Computed values

## TaNbCo2Si2 in P-4m2
DFT (r2SCAN) results
highest zone-centre vibration of the computed cell: 383.7 cm⁻¹
energy of mixing from NbCoSi and TaCoSi in the F-43m structure: -0.207 meV/atom

## MgCd$_2$HgTe$_4$ in P$\bar{4}$2m
optB86b-vdW results
highest zone-centre vibration of the computed cell: 245.7 cm⁻¹
energy of mixing from MgCd3Te4 and MgHg3Te4 in the P-43m structure: 1.472 meV/atom

## WAlSe3S in Amm2
DFT (r2SCAN) results
highest zone-centre vibration of the computed cell: 392.6 cm⁻¹

## RbKH2Cl4 in I422
DFT (r2SCAN) results
highest zone-centre vibration of the computed cell: 877.5 cm⁻¹
energy of mixing from KHCl2 and RbHCl2 in the I4/mcm structure: 3.872 meV/atom

## PbSO in P21212
MACE-MPA-0 (machine-learned potential) results
remark: doubtful: it relaxed to a cell whose proportions differ from the given one's by over 8%
highest zone-centre vibration of the computed cell: 495.6 cm⁻¹
energy of mixing from PbO2 and PbS2 in the Pbcn structure: 18.16 meV/atom

## KRbF$_4$ in Cmmm
PET-MAD-S 1.6 (machine-learned potential) results
highest zone-centre vibration of the computed cell: 458.7 cm⁻¹

## Sr$_2$Ru in Fm$\bar{3}$m
PET-OMat-S (machine-learned potential) results
highest zone-centre vibration of the computed cell: 139.2 cm⁻¹

## NaAgCaPbCl6 in R3
DFT (r2SCAN) results
highest zone-centre vibration of the computed cell: 230.4 cm⁻¹
energy of mixing from Na2CaPbCl6 and Ag2CaPbCl6 in the R3 structure: 1.441 meV/atom

## In$_5$As$_2$PSO$_2$ in Pmm2
DFT (r2SCAN) results
remark: doubtful: differences from other cells or methods may come from unequal k-meshes, smearings or other settings
highest zone-centre vibration of the computed cell: 508.6 cm⁻¹

## ZnCdSe$_2$ in Cmmm
DFT (r2SCAN) results
highest zone-centre vibration of the computed cell: 218.6 cm⁻¹
energy of mixing from CdSe and ZnSe in the P42/mnm structure: 10.12 meV/atom

## MnCo in Pmma
PET-OMat-S (machine-learned potential) results
highest zone-centre vibration of the computed cell: 314.8 cm⁻¹

## BaMnSO in P2$_1$/m
DFT (r2SCAN) results
highest zone-centre vibration of the computed cell: 633.3 cm⁻¹

## LuSF in P4/nmm
DFT (r2SCAN) results
highest zone-centre vibration of the computed cell: 390.1 cm⁻¹

## RaSe$_2$ in C2/c, at the lattice parameters of RaS$_2$
DFT-PBEsol results
highest zone-centre vibration of the computed cell: 227.4 cm⁻¹

## Hg$_4$SiGe$_3$Se$_4$ in Cm
DFT-PBEsol results
highest zone-centre vibration of the computed cell: 261.3 cm⁻¹

## InTe in Immm
DFT (r2SCAN) results
highest zone-centre vibration of the computed cell: 157.8 cm⁻¹

## Cd$_2$ZnSe$_3$ in Cm
DFT (r2SCAN) results
highest zone-centre vibration of the computed cell: 219.3 cm⁻¹

## Na$_2$O in P4$_2$/mnm
DFT-PBEsol results
highest zone-centre vibration of the computed cell: 382.5 cm⁻¹

## β-NaS
DFT (r2SCAN) results
highest zone-centre vibration of the computed cell: 449.6 cm⁻¹

## AlTeAt in P$\bar{1}$
PET-MAD-S 1.6+D3(BJ) (machine-learned potential) results
highest zone-centre vibration of the computed cell: 379.6 cm⁻¹

## Si6Ge5C in P31m
DFT (r2SCAN) results
highest zone-centre vibration of the computed cell: 671.0 cm⁻¹
energy of mixing from SiC and SiGe in the P63mc structure: 120.5 meV/atom

## MoOBr$_2$Cl$_2$ in P1
HSE06+D3(BJ) results
highest zone-centre vibration of the computed cell: 1039 cm⁻¹
energy of mixing from MoOCl4 and MoOBr4 in the I4 structure: 0.962 meV/atom

## RuPd$_2$Al$_3$ in P4/mmm
MACE-MPA-0 (machine-learned potential) results
highest zone-centre vibration of the computed cell: 336.7 cm⁻¹

## Ba$_5$SrZrO$_8$ in Immm
DFT (r2SCAN) results
highest zone-centre vibration of the computed cell: 548.5 cm⁻¹
energy of mixing from Sr6ZrO8 and Ba6ZrO8 in the Fm-3m structure: 12.29 meV/atom

## K$_2$OsO$_2$Br$_2$Cl$_2$ in Fmmm
DFT (r2SCAN) results
highest zone-centre vibration of the computed cell: 956.9 cm⁻¹

## YLuCo$_2$C$_2$ in Fmmm
MACE-MPA-0 (machine-learned potential) results
highest zone-centre vibration of the computed cell: 928.9 cm⁻¹
energy of mixing from YCoC and LuCoC in the P42/mmc structure: 5.689 meV/atom

## TaZrSi in I4/mmm
PET-OMat-S (machine-learned potential) results
highest zone-centre vibration of the computed cell: 378.9 cm⁻¹

## WO$_2$ in Fm$\bar{3}$m
SevenNet-l3i5 (machine-learned potential) results
highest zone-centre vibration of the computed cell: 563.6 cm⁻¹

## BaCd$_2$N$_2$ in P$\bar{3}$m1
DFT (r2SCAN) results
highest zone-centre vibration of the computed cell: 443.6 cm⁻¹

## CsK$_3$Ag$_2$Sb$_2$ in Pm
DFT (r2SCAN) results
highest zone-centre vibration of the computed cell: 190.1 cm⁻¹
energy of mixing from K2AgSb and Cs2AgSb in the Cmcm structure: 13.38 meV/atom

## LiCuGa$_2$SeS$_3$ in Cm
hybrid DFT (HSE06) results
highest zone-centre vibration of the computed cell: 407.8 cm⁻¹
energy of mixing from LiCuGa2Se4 and LiCuGa2S4 in the I-42m structure: 3.995 meV/atom

## CoGa2Se4 in I-42m, +1.5% biaxial strain in the (001) plane, other dimensions held
PET-OMat-S+D3(BJ) (machine-learned potential) results
highest zone-centre vibration of the computed cell: 270.4 cm⁻¹
energy relative to the unstrained cell: 3.290 meV/atom
mean in-plane stress, positive in tension: 1.453 GPa